Calculated properties

Calculations on MoO2(C2H5)Br* → MoO2(C2H4)Br* + H* on Mo(110) with rev-vdW-DF2 yield a d(C–H) at the transition state for the bond being cleaved of 1.48 Å, an imaginary frequency of the transition state (magnitude, rigid slab) of 806 cm-1, a net QTAIM charge on the adsorbate in the transition state of -2.64 e and a ZPE difference between transition state and initial state of -0.18 eV.
Calculations on an O atom (neighbours Ga at 1.85 Å (which has 4 O), Zn at 1.88 Å (4 O), Zn at 1.91 Å (4 O)) in a-Ga-Zn-O (cation ratio Ga:Zn = 1:5) (quenched sample no. 2, free of defects) with LAK ΔSCF on r²SCAN geometries (remark: not checked against measurements; a learned potential made the glass) yield a XPS chemical shift ΔE_b of the O 1s level relative to its mean in the defect-free film of -0.03 eV.